| Crystal | Case | Method | Minimum Sn-W distance [Å] | Bader charge q_B of the Sn impurity [e] | Expansion normal to the boundary relative to the clean boundary [Å] |
|---|---|---|---|---|---|
| Sn-decorated Σ3 (111)[11̄0] STGB of BCC W | substitutional at W site, 2.87 solute atoms/nm² | DFT (r2SCAN) | 2.91 | 0.03 | 0.09 |